r2SCAN+rVV10 predicts that tetrakis(dimethylamido)hafnium adsorbed on a full inhibitor layer of 1,2-ethanedithiol (bound by ethanedithiol + OH* → C2H5S2* + H2O; 3.3 per nm²) on amorphous HfO2 with 6.7 OH per nm² (1.19 nm² cell) (remark: one patch of a glass that a learned potential made) has a minimum Hf(molecule)–S(inhibitor) distance of 3.18 Å, a vertical position of the precursor's Hf atom relative to the topmost non-hydrogen atom of the unperturbed layer, positive above of 1.5 Å and a total Bader charge of the adsorbed molecule of 0.00 e.

r2SCAN+rVV10 predicts that HfCl4 adsorbed on a full inhibitor layer of benzenethiol (bound by PhSH → C6H5S* + ½ H2; 1.9 per nm²) on bare Ru(0001) (1.57 nm² cell) has a minimum Hf(molecule)–S(inhibitor) distance of 2.88 Å, a vertical position of the precursor's Hf atom relative to the topmost non-hydrogen atom of the unperturbed layer, positive above of 2.6 Å and a total Bader charge of the adsorbed molecule of -0.10 e.